First-principles data

| Crystal | Space group | Case | Method | Surface energy [J/m²] |
|---|---|---|---|---|
| Te(111) | Pm-3m | 10.9 Å film | MACE-MPA-0 (machine-learned potential) | 0.26 |